Simulation summary

formula, system, functional, remark, result
added sulfur atom in amorphous WSi2, mean over cells, r²SCAN, "not checked against measurements; a most stable site has a host atom moved to another place, and a lower one may have been missed; a learned potential made the glass", zero-point correction to the solution energy at the most stable site (from triplet S2 gas) 0.04 eV; zero-point energy correction to the activation energy for diffusion -0.01 eV
added bromine atom in amorphous TaN, mean over cells, r²SCAN, "not checked against measurements; a site's energy may be too low, if the glass itself settled; a most stable site has a host atom moved to another place, and a lower one may have been missed; a cell of the glass isn't fully settled; a learned potential made the glass", "zero-point vibrational energy correction to the dissolution energy at the most favourable site, with respect to Br2 gas 0.02 eV"